Simulation summary

amorphous InGaZnO4, O atom (of a hydroxyl; neighbours Ga at 1.98 Å (which has 5 O), In at 2.21 Å (5 O), In at 2.54 Å (6 O); H at 0.975 Å; 0.98 Å from the defect) at interstitial H (charge +1; as a hydroxyl; nearest metals Ga at 2.5 Å, In at 2.7 Å, In at 2.8 Å, Ga at 3.1 Å and In at 3.1 Å), broadening of 1 eV, energy axis shifted so the ZnO peak matches experiment
functional: r2SCAN with a full core hole
remark: not checked against measurements; a learned potential made the glass
σ_peak (O K-edge absorption, 1st of 2 peaks): 1.82 Mb
O K-edge XAS peak cross-section (peak 2 of 2): 0.41 Mb